Calculated properties

Crystal  Symmetry  Theory  Remark  Result
Cr-Fe-Ir compound CrFeIr$_{2}$  #47  DFT (r2SCAN)  doubtful: it relaxed to a cell whose proportions differ from the given one's by over 8%  compression modulus 234 GPa
Ag-Cu-Al compound AgCu$_{2}$Al$_{3}$  #164  LDA (VWN)  -  DOS within ~0.2 eV of E$_{F}$ 0.335 states/eV per atom